DFT results

Calculations on the reaction Ru(tmm)(CO)3 → C7H5O3Ru* + H* (by C-H scission; Ru(tmm)(CO)3 = tricarbonyl(trimethylenemethane)ruthenium) at a full inhibitor layer of trimethoxy(propyl)silane (bound by Si(nPr)(OMe)3 → SiC6H15O3* + ½ H2; 1.8 per nm²) on clean (111) surface of platinum (cell footprint 1.67 nm², gas pressure set to 10 Pa) with transition-state theory on r2SCAN+rVV10 (remark: not checked against measurements; an unconfirmed saddle; with estimated vibrations) yield a log10 A (s⁻¹), reaction from the adsorbed state, 250 °C of 11.8 and a common logarithm of the forward reaction rate coefficient (per second, from the adsorbed state) at 250 °C of -2.6.
Calculations on gaseous CrCl (name: chromium monochloride) with ωB97M-V//ωB97X-D3(BJ) (remark: a ground state's spin is unsure) yield a Cr 4s AO contribution to the excess-electron MO (optimized anion) of 50 %, a Cr 3d AO contribution to the excess-electron MO (optimized anion) of 20 %, a Cl 3p AO contribution to the excess-electron MO (optimized anion) of 9 %, a fraction of the relaxed anion's excess-electron orbital outside the occupied free-atom shells of 19 % and a root-mean-square radius of the excess electron's orbital at the optimized anion geometry of 2.3 Å.
Calculations on an O atom (bonded to 2 In and 1 Ga; 3.19 Å from the defect) at an O vacancy holding one H (charge +1; as H on metal; the missing O was bonded to 2 In, 1 Ga and 1 Zn; nearest metals Ga at 1.8 Å, In at 2.2 Å, In at 2.6 Å, Zn at 3.6 Å and Zn at 3.7 Å) in low-density a-InGaZnO4 (ρ = 5.53 g/cm³) with DFT (r2SCAN) (remark: such values missed their lab check; a learned potential made the glass; includes a lasting rearrangement of the glass) yield a ¹⁷O QCC (C_Q) of 3.45 MHz and an EFG asymmetry parameter η of 0.23.
Calculations on scission of surface-bound COOH into surface-bound CO and OH on Ru(10-15) with harmonic transition-state theory on rev-vdW-DF2 (remark: this method missed its lab check on barriers) yield a decadic logarithm of the forward rate coefficient in s⁻¹ at 200 °C of 9.8, a decadic logarithm of the forward rate coefficient in s⁻¹ at 300 °C of 10.5, a decadic logarithm of the forward rate coefficient in s⁻¹ at 400 °C of 10.9 and a log10 of the reverse rate coefficient in s⁻¹ per surface site at 300 °C, for unit coverages of the reacting species of -0.6.
Calculations on Ni(PF3)4* on Ni/Si-terminated NiSi(111) with Si* preadsorbed at 13.0 nm⁻² (1.54 nm² of surface per periodic cell) with optB88-vdW//rev-vdW-DF2 (remark: the same calculation in rev-vdW-DF2 missed its lab check on clean surfaces; the search may have missed a lower arrangement of the layer) yield an Ead (negative = bound) of -0.77 eV and an E_ads − E_ads(clean surface), positive if weaker of -0.04 eV.
Calculations on an O atom (bonded to 1 Ga and 2 Zn; 3.24 Å from the defect) at interstitial H (charge -1; as a hydroxyl; nearest metals Ga at 2.4 Å, In at 2.7 Å, In at 2.8 Å, Ga at 3.1 Å and Zn at 3.4 Å) in amorphous In-Ga-Zn oxide (In:Ga:Zn = 1:3:2) with DFT (r2SCAN) (remark: not checked against measurements; a learned potential made the glass; metals trap two of the electrons, and in HSE06 such forms are almost never as stable as charge +1; without the cell's charged background, about 0.2 eV higher per unit of positive charge; with the core hole its sign may differ) yield an initial-state ΔBE(O 1s) vs. the O mean in the defect-free film of -0.63 eV and an O 1s binding energy shift in the initial-state approximation, relative to the same atom without the defect of -0.31 eV.
Calculations on an O atom (bonded to 2 In and 2 Zn; 2.44 Å from the defect) at an O vacancy holding one H (charge +1; as H on metal; the missing O was bonded to 2 In and 2 Zn; nearest metals In at 1.9 Å, Zn at 1.9 Å, In at 2.4 Å, Zn at 2.4 Å and Zn at 3.7 Å) in In-Ga-Zn oxide (amorphous, 2:1:3 metal atomic ratio) with HSE06 on r2SCAN geometries (remark: such values missed their lab check; a learned potential made the glass) yield a ¹⁷O QCC (C_Q) of 2.54 MHz.
With ωB97M-V without VV10//ωB97X-D3(BJ), we obtain for gaseous MnO2 (name: manganese dioxide) (remark: not checked against measurements) a mean static electronic polarizability ⟨α⟩ of 5.91 Å3.
With PBEsol ΔSCF on r2SCAN+rVV10 geometries, we obtain for a C atom (in CO; bonded to O, and to N and Si of the surface) of reacted CO (inserted into a surface Si-N bond) on amorphous Si3N4 with areal densities of 4.3 × 10¹⁴ NH2/cm² and 4.3 × 10¹⁴ NH/cm² (surface coverage 0.86 nm⁻²) (remark: not checked against measurements; one small patch, and a learned potential made the glass; the surface is metastable, as it has a lower form; other products may be lower; less sure, as electrons probably drifted into a level that the hole pulls down) a C 1s BE shift (reference: C attached to O in CO vapor) of -5.87 eV.
With rev-vdW-DF2, we obtain for CH3C(CH2)NCCH2 on Si-terminated NiSi2(111) (remark: this method missed its lab check on binding energies) a harmonic Gibbs free energy of adsorption at 10 Pa and 200 °C of -0.88 eV, a harmonic Gibbs free energy of adsorption at 10 Pa and 300 °C of -0.56 eV and a harmonic Gibbs free energy of adsorption at 10 Pa and 400 °C of -0.25 eV.
Calculations on the isolated neutral Li–W diatomic system (lowest electronic state found, relative to the separated-atom limit) with scalar-relativistic PBE0 (remark: not checked against measurements) yield a two-body interaction energy at 0.4 Å separation of 696.7 eV, a two-body interaction energy at 0.45 Å separation of 499.9 eV, a two-body interaction energy at 0.5 Å separation of 365.4 eV and a two-body interaction energy at 0.6 Å separation of 206.0 eV.
With ωB97X-D3(BJ), we obtain for gaseous Rh(thd)⁻ (doublet, anion of: (2,2,6,6-tetramethyl-3,5-heptanedionato)rhodium) (remark: a ground state's spin is unsure) a Hirshfeld charge on Rh of -0.33 e, a Hirshfeld charge on the 2,2,6,6-tetramethyl-3,5-heptanedionato ligand of -0.67 e, a Hirshfeld atomic spin population of rhodium of 0.97 and a Hirshfeld spin population on the 2,2,6,6-tetramethyl-3,5-heptanedionato ligand of 0.04.
With r2SCAN+rVV10, we obtain for the band of the O-H stretch of OH bonded to Si (the lower in wavenumber of 2 such; one mode per cell) at the reacting site after the step O-H* + SiH2I2 → O-SiH2I* + HI on α-cristobalite SiO2(101) slab bearing 4.9 single silanols (≡Si-OH) per square nanometer of surface (cell covering 1.6 square nanometres) (remark: not checked against measurements; the product may have lower forms) an IIR per cell (E ⊥ surface) of 130 km/mol.
With DD-PBE0, we obtain for the +2 charge state of a peroxide created by self-trapping of holes in a-In-Zn-O (In-to-Zn ratio of 1 to 2) (avg. of sites at the VB top) (remark: a learned potential made the glass; not checked against measurements, and a related check on crystals missed) a (+2/0) level's depth below the conduction band minimum of 1.68 eV and a (+2/0) level relative to the valence band maximum of 1.04 eV.
With HSE06 on r2SCAN geometries, we obtain for an O atom (bonded to 3 In at 2.10 to 2.14 Å) (the lower in coupling of 2 such) in In-Ga-Zn oxide (amorphous, 3:1:1 metal atomic ratio) (melt-quench model no. 3, without defects) (remark: such values missed their lab check; a learned potential made the glass) a ¹⁷O QCC (C_Q) of 4.42 MHz.
With ωB97M-V//ωB97X-D3(BJ), we obtain for gas-phase fragmentation of the Hf(O)H2⁻ anion to HfH2⁻ and atomic oxygen (remark: not checked against measurements) an energy of dissociation at 0 K of 8.61 eV.
With rev-vdW-DF2, we obtain for an adatom of Ge on free-standing monolayer GeSe (puckered) (remark: the same atoms are lower as another defect; not checked against measurements) a binding energy of the free neutral atom to the sheet (positive if bound) of 2.22 eV.
Calculations on polar orthorhombic (Pca21) HfO2 ((101) film at 0% biaxial strain, uniform polarization reversal through the tetragonal structure) with DFT (r2SCAN) (remark: the same calculation in r2SCAN+rVV10 missed its lab check; real films switch at far lower fields) yield an intrinsic Ec from the steepest slope of the path (forward) of 19.9 MV/cm and a backward-switching intrinsic Ec, from the steepest gradient of the energy–polarization path of 19.7 MV/cm.
With r2SCAN + T-matrix and Boltzmann transport, we obtain for the arsenic monovacancy (V_As) in zinc-blende GaAs (space group F-43m, cubic) (charge state +1, free-carrier scattering neglected) (remark: this method missed its lab check on dopants that give free carriers; the defect's scattering is probably a little low; a lower structure may have been missed; this charge state may not be the stable one) a critical defect density nc for a 10% loss of lattice thermal conductivity (LTC) at 300 K of 3e+18 cm^-3 and a critical defect density nc for a 50% loss of lattice thermal conductivity (LTC) at 300 K of 4.8e+19 cm^-3.
With DFT-PBEsol, we obtain for an adsorbed Ru monomer on a pseudomorphic Rh double layer on Ir(111) (remark: functionals disagree on its spin; the added element's arrangement is assumed) a minimum adatom–Rh distance in the ground-state adsorption geometry of 2.33 Å, a Δz from the clean surface's topmost atom, at the most stable binding site of 1.58 Å, a Bader charge q in the most favorable site of 0.17 e, an adatom local spin magnetic moment, magnitude, by Hirshfeld analysis at the energetically most favorable site of 0.00 μ_B and an E(hcp) − E(fcc) of -0.200 eV.
With LDA on PBEsol geometries, we obtain for a-NiAl (melt-quench model) (remark: a learned potential made the glass) a N(EF) of 0.44 states/(eV atom) and an energy above the Pm-3m crystal of 0.219 eV/atom.
Calculations on ZrCp(NMe2)3 adsorbed on bare rutile TiO2(110) (coverage 0.87 per nm², reacted: split into ZrC9H17N2 (on O and Ti) and C2H6N (on Ti), 1 Zr-N bond opened) with RPBE-D3//r2SCAN+rVV10 (remark: not checked against measurements; depends on the slab's thickness; other products may be lower) yield a reaction energy for chemisorption from the gas, with reaction at the surface (negative = exothermic) of -3.60 eV.
Calculations on the reaction Si-H + NH3 → Si-NH2 + H2 of one molecule with one Si-H bond in amorphous hydrogenated silicon nitride (SiN:H) with 20 atomic percent hydrogen (simulation cell Si44N62H26) (scissile bond 1.48 Å, one site picked for a low-lying TS, Si reaction center bound to H (1.48 Å), N (1.72 Å), N (1.73 Å) and N (1.75 Å), departing H bound to 1 Si) with r2SCAN+rVV10 (remark: not checked against measurements; the glass is a bond-switching model) yield an energy of the pre-reaction complex relative to the gas-phase molecule and the bare glass of 0.27 eV.
With r2SCAN+rVV10//rev-vdW-DF2, we obtain for the Langmuir–Hinshelwood step N2H4* + F* → NH2NH* + HF* on the (110) surface of Mo precovered with 10.7 F per nm² (1.12 nm² of surface per periodic cell) (remark: the same calculation in rev-vdW-DF2 missed its lab check on clean surfaces' barriers; the layer rearranges into a higher form than its reference, and a lower one may exist; the layer has a lower arrangement that the search missed) a reaction barrier referenced to the separately adsorbed reactants of 1.19 eV.
Calculations on Si-site W at the coincidence heterointerface of CoSi2(111) (Si termination) with Si3N4(0001) (β phase) (most favorable segregation site, 1 solute per 0.49 nm², supercell with 4:1 surface cells, rotation angle 0°, in-plane strains in Si3N4 of -1.2% and -1.2%) with DFT (r2SCAN) (remark: an idealized interface, with no sites tried inside the Si3N4) yield a nearest Co neighbour distance from the W solute of 2.32 Å, a nearest Si neighbour distance from the W solute of 2.69 Å, a Bader charge of the W solute of 0.86 e and a Voronoi cell volume of the W solute of 14.0 Å3.
With optB88-vdW//rev-vdW-DF2, we obtain for CH3NH2 adsorbed on Si-terminated NbSi2(10-12) (remark: the same calculation in rev-vdW-DF2 missed its lab check on binding energies; the surface itself rearranges) a harmonic Gibbs free energy of adsorption at 10 Pa and 200 °C of 0.22 eV, a harmonic Gibbs free energy of adsorption at 10 Pa and 300 °C of 0.47 eV and a harmonic Gibbs free energy of adsorption at 10 Pa and 400 °C of 0.72 eV.
With DFT (r2SCAN), we obtain for Sn incorporated on the La sublattice in hexagonal La2O3 (charge -1, atom: Sn with 4 O at 2.19 to 2.30 Å, part of the defect) a QTAIM atomic charge of Sn in the ground state of 1.35 e.
Calculations on Er-substituted anatase TiO2 with 2 Er on the Ti sublattice and 1 vacancy on the O sublattice per 12 f.u. (lowest-energy config. found, stress = 0, SG P1, ideal anatase axes, a ≤ b, single domain, const. strain, T = 0 K) with r2SCAN+rVV10 with PBEsol's Born charges and ε∞ (remark: this method missed its lab check; the cell is polar, so this may be a frozen ferroelectric's response) yield a relative permittivity εr in the a direction from the D–E chord between ±1 MV/cm of 53.7, an induced polarization along the a axis at 1 MV/cm for the stiffer field polarity of 3.80 μC/cm², a stored energy density at 1 MV/cm along a (stiffer field polarity) of 1.83 J/cm³, an induced polarization along the a axis at 1 MV/cm for the softer field polarity of 5.52 μC/cm² and an energy storage density (ESD) at 1 MV/cm in the softer of the ±a directions of 2.90 J/cm³.
Calculations on SiCl2I2* ⟶ SiClI2* + Cl* at the Si-terminated (011) facet of PtSi (lattice constants b < a < c) with harmonic transition-state theory on RPBE//rev-vdW-DF2 (remark: a bond is so stretched that an adsorbate may be little more than its pieces; further bonds break past the saddle) yield a log10 of the reverse rate coefficient in s⁻¹ per surface site at 300 °C, for unit coverages of the reacting species of -5.1.
With ωB97X-D3(BJ), we obtain for gaseous HfMeCl2 (name: dichloro(methyl)hafnium) an interatomic distance d(Hf-C) of 2.199 Å, a r(Hf-Cl) (center to ligand) of 2.343 Å, a smallest C–Hf–Cl bond angle of 115 °, a θ_max(C–Hf–Cl) of 116 ° and a θ(Cl–Hf–Cl) of 129 °.
With r2SCAN+rVV10 with PBEsol's Born charges and ε∞, we obtain for rutile-phase TiO2 containing 2 Al in place of Ti and 1 vacant O site per 16 formula units (lowest arrangement found, (100) film at -1% biaxial strain, space group Cm, the ideal rutile cell's axes, single domain at 0 K and fixed strain) (remark: this method missed its lab check; the rutile cell can't hold a distortion that may lower it; r2SCAN+rVV10 missed a lab check of how strain shifts anatase's soft mode; undoped rutile TiO2 comes out much too soft) an out-of-plane induced polarization at 1 MV/cm (softer sense) of 7.31 μC/cm² and an energy-storage density W at 1 MV/cm normal to the film in the softer sense of 3.55 J/cm³.
With CCSD(T)//ωB97X-D3(BJ), we obtain for the splitting of a free SnCl2Br2 molecule into neutral SnCl2Br and Br fragments (remark: not checked against measurements) a bond dissociation energy D_0 of 3.02 eV.